Task: estimate the DFT (LDA) result for TiAlO3 in R3c (remark: doubtful: it includes the strain energy of another functional's geometry).
Answer: mixing energy relative to Al2O3 and Ti2O3 in the R-3c structure 157.7 meV/atom